First-principles data

crystal & symmetry & system & functional & result \\
\hline
orthorhombic YMnGaO$_{5}$ & No. 55 & - & Boltzmann equation in r2SCAN & mean width of the phonons, as a share of their frequency, in r2SCAN at 300 K 1.4 % \\
monoclinic CaGd$_{2}$Te$_{4}$ & No. 12 & temperature: 300 & Boltzmann equation in r2SCAN & mean width of the phonons, as a share of their frequency, in r2SCAN at 300 K 1.4 %; share of the lattice thermal conductivity that is tunnelling between modes at 300 K by the Boltzmann equation in r2SCAN 2.78 % \\
monoclinic La$_{2}$SiP & No. 12 & temperature: 300 & Boltzmann equation in r2SCAN & mean width of the phonons, as a share of their frequency, in r2SCAN at 300 K 0.9 %; share of the lattice thermal conductivity that is tunnelling between modes in r2SCAN at 300 K 0.85 % \\
Hg4CdSe5 & I-4m2 & - & Boltzmann equation in r2SCAN & mean width of the phonons, as a share of their frequency, in r2SCAN at 300 K 9.7 % \\